DFT results

TiAl3 (Fmmm) / r2SCAN / cell parameter a: 5.406 Å / b lattice parameter: 5.407 Å / cell parameter along the c axis: 8.566 Å / crystallographic density Dx: 3.417 g/cm3 / mean nearest-neighbour (NN) spacing: 2.703 Å / average distance d_avg from Ti to the 12 nearest atoms: 2.815 Å; vs experimental value: TiAl3 (I4/mmm): density 3.4 g/cm³
CaYZn2Ge2 (P-3m1) / PET-OMat-S (machine-learned potential) / incompressibility: 60 GPa
Tl2NaInF6 (I4/m) / r2SCAN / volume: 16.2 Å³ per atom
Zr3Ti3Si2P (P-62m) / PET-OMat-S (machine-learned potential) / lowest zone-center optical phonon frequency (negative if imaginary): 159.0 1/cm
ScAgAu (I4mm) / HSE06 / elastic stiffness constant C13: 75.36 GPa / elastic stiffness constant C33: 195.8 GPa / elastic stiffness constant C44: 57.76 GPa / polycrystalline Poisson's ratio ν (Hill average): 0.307
In5AlP4Sb2 (P3m1), uniaxially strained by -1.5% along [1-100] / SevenNet-l3i5 (machine-learned potential) / volume: 28.4 Å³ per atom
Ag2ZnVTe4 (I-4) / PBEsol / lowest zone-center optical phonon frequency (negative if imaginary): 31.31 1/cm
HgF2 (Pnma) / PET-MAD-S 1.6 (machine-learned potential) / lowest zone-center optical phonon frequency (negative if imaginary): 40.66 1/cm
HfZrTi2N4 (Pmm2) / SevenNet-l3i5 (machine-learned potential) / formation energy: -1.66 eV per atom
Ti3Te2 (I4/mmm) / HSEsol / density of states within about 0.2 eV of the Fermi energy: 0.483 states/eV per atom
Cd4ZnS4Se (R3m), +3.6% biaxial (0001) strain at constant perpendicular cell length / PBEsol / lowest zone-center optical phonon frequency (negative if imaginary): 31.39 1/cm
TaSeS (P2/m) / SCAN+rVV10 (remark: doubtful: it includes the strain energy of another functional's geometry) / formation energy: -0.98 eV per atom
Mg2STe (P3m1) / PET-MAD-S 1.6 (machine-learned potential) / lowest zone-center optical phonon frequency (negative if imaginary): 26.79 1/cm
Ni5Pd3Ag2 (C2) / r2SCAN / calculated band gap: 0.00 eV
Al3NAs2 (I-4m2), uniaxially strained by +0.75% along [110] / r2SCAN / cell parameter a: 3.739 Å / cell parameter along the c axis: 15.25 Å / crystallographic density Dx: 3.816 g/cm3 / mean nearest-neighbour (NN) spacing: 2.216 Å / shortest Al nearest-neighbour distance: 2.042 Å / longest Al–X distance (X = first-shell neighbor): 2.390 Å
NiPt5Fe2 (I4/mmm), (001) biaxial strain, ε = -2.4% / r2SCAN / lowest zone-center optical phonon frequency (negative if imaginary): 61.35 1/cm